Calculated properties

compound & symmetry & system & theory & result & lab value \\
\hline
MoC & F-43m & - & LDA & density 7.242 g/cm³; mean distance to the nearest neighbour 2.003 Å; lattice constant a 4.626 Å; mean distance from the Mo site to its 4 nearest neighbours 2.003 Å & MoC (γ, hexagonal, P-6m2): density = 8.7 g/cm³ \\
AuMn2Ni4Pd & Pmmm & - & GGA-PBEsol & density 10.90 g/cm³; mean distance to the nearest neighbour 2.571 Å; lattice constant a 3.633 Å; lattice constant b 3.678 Å; lattice constant c 7.390 Å; mean distance from the Au site to its 12 nearest neighbours 2.611 Å & - \\
Au4Cr & I4/m & AFM, alternating (001) planes & GGA-PBE & density 16.09 g/cm³; mean distance to the nearest neighbour 2.875 Å & - \\
Ag (silver) & - & +2.4% strain applied along the [110] axis & GGA-PBE & density 9.971 g/cm³; mean distance to the nearest neighbour 2.925 Å; shortest distance from Ag to its first shell of neighbours 2.925 Å; longest distance from Ag to its first shell of neighbours 3.003 Å; mean transverse strain -0.837 % & unstrained Ag (Fm-3m): density = 10.5 g/cm³ (bulk) \\